Simulation summary

| compound | space group | system | functional | closest separation of the Te atom pair [Å] |
|---|---|---|---|---|
| K8Au2TeCl5 | Cmmm, no. 65 | two solute atoms far from each other | r2SCAN meta-GGA | 6.504 |